SevenNet-0 (machine-learned potential) run on Mg1 Mn1 S2 [R3m] (remark: not the ground state) finished: frequency of the lowest Γ-point optical mode (negative values denote imaginary frequencies) = 80.68 cm^-1
PET-MAD-S 1.6+D3(BJ) (machine-learned potential) run on Pt1 S2 [P-3m1], +0.8% biaxial strain in the (0001) plane (remark: doubtful: it relaxed to a cell whose proportions differ from the given one's by over 8%) finished: frequency of the lowest Γ-point optical mode (negative values denote imaginary frequencies) = 302.8 cm^-1